Cd2Zn2PbGeO8 (space group Pmm2) / r²SCAN (remark: doubtful: the cell and its end members may not have kept one structure) / energy of mixing from CdZnPbO4 and CdZnGeO4 in the Pmma structure 19.38 meV/atom